Simulation summary

formula, system, functional, remark, result
"fluorinated monoclinic HfO2(001), with 7.6 bridging F per nm²", "recoil ejection of Hf from the surface, kick 25° from the outward normal at a random open azimuth to the Hf atom, which has 4 Hf-O and 2 Hf-F bonds to the surface and lies 1.13 Å below the highest atom, 1.06 nm² cell at 0 K", r2SCAN molecular dynamics, "not checked against measurements; may be off, as the trajectory didn't conserve energy well; a weaker kick sends it skimming sideways, and might free it in the end", Eth (Hf ejected as Hf₂F₂O₃) 29.7 eV
"HF-modified H-Si(110) (originally one H on each top Si, 1.6 HF/nm² added)", "recoil ejection of SiHF2 from the surface, SiHF₂ with 1 Si-Si bond to the surface given a translational kick straight out along the normal, its Si starting 0.91 Å under the highest atom, in a 1.25 nm² cell at 0 K", r2SCAN molecular dynamics, this method missed its lab check on differences between elements' cohesive energies; the threshold for a recoil of one of its atoms alone could be quite different, threshold energy for recoil ejection 4.85 eV; recoil threshold in units of the frozen-atom removal energy 1.62
initially clean Mo(110) with 4.8 Br atoms added per nm², "recoil ejection of MoBr from the surface, kick along the outward normal to the group MoBr as a whole with ligands that it shared with its neighbours, which has 10 Mo-Mo and 2 Br-Mo bonds to the surface and whose Mo lies 2.13 Å below the highest atom, 0.84 nm² cell at 0 K", r2SCAN molecular dynamics, this method missed its lab check on differences between elements' cohesive energies; the threshold for a recoil of one of its atoms alone could be quite different, threshold energy for recoil ejection 9.38 eV; recoil threshold in units of the frozen-atom removal energy 1.11
"2×1-reconstructed Si₀.₅Ge₀.₅(100) with one H on each dimer atom, modified by H-to-F replacement at 6.5 per nm²", "recoil ejection of Si from the surface, kick along the outward normal to the Si atom and not to its ligands, which has 3 Si-F and 1 Si-Ge bonds to the surface or its ligands and lies 0.98 Å below the highest atom, 1.22 nm² cell at 0 K", r2SCAN molecular dynamics, "not checked against measurements; may be off, as the trajectory didn't conserve energy well; it passes close to another atom", Eth (Si ejected as SiF₃) 5.40 eV
initially clean Al(110) with 8.9 Cl atoms added per nm², "recoil ejection of AlCl2 from the surface, 0.90 nm² cell, 0 K, initial velocity along the outward normal given to the whole AlCl₂ unit, which is anchored by 2 Al-Cl bonds and whose Al sits 1.66 Å below the top atom", r2SCAN molecular dynamics, "this method missed its lab check on differences between elements' cohesive energies; may be off, as the trajectory didn't conserve energy well; it passes close to another atom; the threshold for a recoil of one of its atoms alone could be quite different", Eth (Al ejected as AlCl₃) 3.06 eV